With PBEsol on HSE06 geometries, we obtain for the indium-titanium pair (In_Hf–Ti_Hf) in baddeleyite-type hafnium oxide (charge 0, spin 1/2, about C1 symmetry, nucleus: O with 1 Ti at 1.89 Å and 2 Hf at 2.15 to 2.19 Å, 2.59 Å from the atom with the most spin) (remark: a lower, rearranged state exists) an isotropic hyperfine interaction with the oxygen-17 nucleus of -9.78 MHz, an electron–nuclear dipolar coupling constant T for ¹⁷O (A∥ = A_iso + 2T) of -17.0 MHz, an electric quadrupole interaction constant eQV_zz/h of O-17 of -1.81 MHz and a local spin population from Voronoi analysis of 0.111 electrons.
With HSE06, we obtain for the carbon-lanthanum pair (C_Al–La_Al) in α-alumina (charge -2, spin 1/2, about C1 symmetry, nucleus: O with 4 Al at 1.84 to 1.99 Å, 2.37 Å from the atom with the most spin) an isotropic hyperfine interaction with the oxygen-17 nucleus of -24.4 MHz, an electron–nuclear dipolar coupling constant T for ¹⁷O (A∥ = A_iso + 2T) of -6.10 MHz, an electric quadrupole interaction constant eQV_zz/h of O-17 of 2.59 MHz, an electric field gradient asymmetry parameter of 0.29, a local spin population from Voronoi analysis of 0.036 electrons and a PAW-sphere s spin population of the atom of 0.003 electrons.